Formula  System  Method  Remark  Result
initially adsorbate-free Mo(100) slab with N added at an areal density of 1.3 nm⁻²  recoil ejection of MoN from the surface, recoil of 8.047 eV along the outward normal given to the entire MoN group with the ligands it shares with neighbours, 9 Mo–Mo and 4 N–Mo bonds to the surface, Mo 0.60 Å beneath the top atom, cell area 0.79 nm², 0 K, one trajectory, leaving fragment counted as the kicked atoms and ligands that stayed on, excluding any that detached  r2SCAN molecular dynamics  -  surface-ward force on the departing fragment at 15.04 fs 4.64 eV/Å; surface-ward force on the departing fragment at 30.85 fs 4.40 eV/Å; surface-ward force on the departing fragment at 53.29 fs 0.04 eV/Å; surface-ward force on the departing fragment at 75.75 fs 1.77 eV/Å; surface-ward force on the departing fragment at 101.01 fs 3.94 eV/Å; surface-ward force on the departing fragment at 145.92 fs -2.28 eV/Å
adsorbate-free monoclinic WO3(001) surface  ordered monolayer of the phosphonic acid C6H2F5O3P (R-PO(OH)2 → RPO3H* + H*, R = pentafluorophenyl, H* on a surface anion), coverage 3.69 molecules nm⁻², 2 per surface cell  rev-vdW-DF2  this kind of calculation missed its lab check; protons moved, so the layer isn't quite the equation's product  monolayer thickness (top atom of the uncoated surface to top atom of the molecules, excluding H) 6.3 Å
clean α-Al2O3(0001) surface  etch step NF3(g) → F (on 1 Al) + NF2 (on 1 O), with the surface's O-Al and O-Al formed (NF3 breaking its N-F bond), lateral cell area of 1.37 nm²  rev-vdW-DF2//r2SCAN+rVV10  not checked against measurements; a lower path may exist  intrinsic activation energy (relative to the adsorbed reactant) 0.30 eV; transition-state energy relative to the separated reactants -0.16 eV; activation energy of the reverse reaction 1.60 eV; overall energy barrier (largest energy rise from any state to any later state) 0.30 eV
anatase TiO2 (I41/amd) containing 1.8×10²¹ cm⁻³ substitutional Zr on Ti sites (6.25% site fraction)  neutral dopants on a regular lattice, r2SCAN cell of the dopant-free crystal, SOC off  TASK on r2SCAN geometries  not checked against measurements  conduction band velocity normalized to the undoped band's at the level one electron per dopant would reach (corrected for the dopant array's band folding) 1.02; unfolded conduction band (CB) weight at the Fermi level for an electron density equal to the dopant density 93 %; zirconium admixture in the conduction band at the level reached if each dopant gave one electron 0.5 %; wavefunction weight of the undoped conduction band on the replaced atom, at the nominal Fermi level for one electron per impurity atom 6.0 %
substitutional Ru on the Al site at the Σ7(321)[-111] symmetric tilt grain boundary in CsCl-type NiAl  GB solute coverage = 3.26 atoms nm⁻²  PBEsol + Landauer transport  the same calculation in r2SCAN missed its lab check on pure metals' clean boundaries; may not be converged  solute contribution to the specific grain boundary resistance 0.308 fΩ m²; resistance-area product 1.02 fΩ m²; average reflection probability R 51.7 %; Landauer G/A 0.5076 ×10¹⁵ S/m²
O vacancy in the interfacial region between Al2O3 and the In-terminated InAs(001) substrate  0.2 Å into the InAs from interface 2, the lower cation-terminated (001) face of InAs against Al2O3, at a site bonded to 1 Al + 2 In, Fermi level at the VBM of InAs, against O2 molecules  HISS  one site in one model; not checked against measurements  E_f (q = 0) 3.14 eV
Ti(NMe2)4 adsorbed on hydroxylated rutile SnO2(110), with 4.7 terminal OH and 4.7 bridging OH per nm²  coverage 0.78 × 10¹⁴ cm⁻², molecular state  r2SCAN+rVV10  the gap nearly closes, so it's sensitive to the cell and method; at best metastable, as a reacted form is lower in r2SCAN+rVV10  surface deformation energy 0.14 eV; E(adsorbate in adsorbed geometry) − E(relaxed free adsorbate) 0.16 eV; interaction energy between the distorted adsorbate and distorted surface -1.18 eV; ΔE_c,nl on adsorption (nonlocal dispersion term) -0.66 eV
clean (110) surface of tungsten  surface W atom (bonded to H and 10 W, and to C and Ga of the adsorbate; 0.1 Å above the adsorbate-free surface's top heavy atom; one of 3 alike) beside intact adsorbed GaEt3, θ = 0.88 nm⁻²  r2SCAN on r2SCAN+rVV10 geometries  at best metastable, as a reacted form is lower  net Bader charge of the tungsten atom in the ground state 0.17 e; Bader charge on core-ionised W, counting the hole's positive charge -0.44 e
reaction Mo(C6H6)2* → Mo(cyclo[CCHCHCHCHCH])(C6H6)* + H* on Si-terminated Mo5Si3(110)  -  rev-vdW-DF2  this method puts whole depositions too far uphill  ΔE_rxn (species adsorbed separately) -1.98 eV
a Ge dangling bond (backed by two Ge and one O) near the interface of GeO2 on Ge(001)  0.9 Å into the Ge from interface 1, total charge 0, reaction: Ge• + NH3 → Ge-NH2 + H  r2SCAN+rVV10  one path at one site in one model; the bonds that change differ from those named; the released atom ends up bonded, not free; not checked against measurements  E_a (forward) 1.58 eV; reverse reaction barrier 0.17 eV; E_FS − E_IS 1.42 eV
4H-SiC(000-1) surface with every top C atom bearing one H, once 8.1 H/nm² have been adsorbed  removal of one surface atom as CH4(g), lateral cell area of 0.98 nm²  rev-vdW-DF2//r2SCAN+rVV10  not checked against measurements; a rebuilt layer, which a real surface needn't reach; an upper bound; on the hexagonally stacked one of this polytype's two terraces  lowest-energy removal cost among the sites examined, any ligands taken off the surface 0.93 eV
clean (110)-oriented GaAs surface  reaction AsH3(g) → AsH2* + H* (dissociative adsorption; AsH2 goes to the Ga atom and H to the N atom) at two bonded surface atoms (bare Ga and bare N), 1.35 nm² slab cell  RPBE//r2SCAN+rVV10  r2SCAN+rVV10 missed its lab check on barriers  activation barrier from the adsorbed state 0.80 eV; transition-state energy relative to the separated reactants 0.71 eV; activation energy of the reverse reaction 1.91 eV